Formula, Space group, System, Method, Remark, Result
HZO, Pc, "C_O–C_O pair, polar orthorhombic phase, Hf and Zr in alternate (001) planes, charge -1, spin 1/2, on the O site with 2 Hf and 2 Zr at a mean 2.19 Å and the O site with 2 Hf and 2 Zr at a mean 2.19 Å, about C1 symmetry, nucleus: Hf with 6 O at 2.05 to 2.26 Å and 1 C at 2.33 Å, 3.57 Å from the atom with the most spin", PBEsol on HSE06 geometries, this charge is never the stable one, atomic spin population (Voronoi partitioning) 0.051 electrons
zinc-blende SiGe, -, "Sn_Ge–V_Si pair, an ordered alloy, charge -1, spin 1/2, about Cs symmetry, nucleus: Ge with 3 Si at 2.39 to 2.45 Å and 1 Sn at 3.02 Å, with the most spin, mean of 2 alike", DD-PBE0 on HSE06 geometries, sensitive to the k-mesh, atomic spin population (Voronoi partitioning) 0.151 electrons
monoclinic hafnia, P2₁/c, "Lu_Hf–Lu_Hf pair, charge -1, spin 1/2, about C1 symmetry, nucleus: Hf with 7 O at 2.05 to 2.21 Å, 2.1 Å from the atom with the most spin", PBEsol on HSE06 geometries, this charge is never the stable one, atomic spin population (Voronoi partitioning) -0.011 electrons
silicon-I, -, "Bi_Si–Pt_Si pair, charge 0, spin 1/2, about Cs symmetry, nucleus: Si with 4 Si at 2.35 to 2.36 Å, 3.47 Å from the atom with the most spin", DFT-HSE06, the ground state is unsure, atomic spin population (Voronoi partitioning) 0.037 electrons; local s-channel spin population (PAW-sphere projection) 0.002 electrons; site-projected net spin of p character (PAW sphere) 0.007 electrons; atomic d spin population ρd (PAW sphere) 0.004 electrons
wurtzite aluminum nitride, -, "Hf_Al–Si_Al pair, charge +1, spin 1/2, about C1 symmetry, nucleus: Hf with 5 N at 2.02 to 2.76 Å, part of the defect and with the most spin", r2SCAN on HSE06 geometries, sensitive to the k-mesh, atomic spin population (Voronoi partitioning) 0.466 electrons
4H-silicon carbide, -, "Irᵢ, 4H polytype, charge 0, spin 1/2, about C1 symmetry, nucleus: C with 4 Si at 1.88 to 1.90 Å, 3.01 Å from the atom with the most spin", r2SCAN on HSE06 geometries, -, atomic spin population (Voronoi partitioning) 0.029 electrons
boron nitride, F4̄3m, "N_B, charge +1, spin 1/2, about C3v symmetry, nucleus: B with 4 N at 1.51 to 1.57 Å, 1.51 Å from the atom with the most spin, mean of 3 alike", DFT-HSE06, -, atomic spin population (Voronoi partitioning) -0.003 electrons; local s-channel spin population (PAW-sphere projection) -0.004 electrons; site-projected net spin of p character (PAW sphere) -0.010 electrons
m-zirconium dioxide, -, "C_O–N_O pair, charge +2, spin 1/2, on the O site with 3 Zr at a mean 2.09 Å and the O site with 3 Zr at a mean 2.09 Å, about C1 symmetry, nucleus: Zr with 6 O at 2.04 to 2.29 Å and 1 C at 2.41 Å, 2.41 Å from the atom with the most spin", r2SCAN on HSE06 geometries, -, atomic spin population (Voronoi partitioning) 0.054 electrons